* GeFBr (P2$_{1}$/m, No. 11): rVV10 mean distance between the germanium site and the 3 closest atoms 2.222 Å
* YCuGeS$_{3}$ (P2$_{1}$/m, No. 11): HSE06 mean distance between the germanium site and the 3 closest atoms 2.452 Å